{"formula": "CCCCO(a) → CCC(a) + CO(a) on the ruthenium (10-11) surface", "xc": "r²SCAN+rVV10//rev-vdW-DF2", "remark": "not checked against measurements", "reaction energy at infinite separation of the adsorbed species [eV]": -0.98}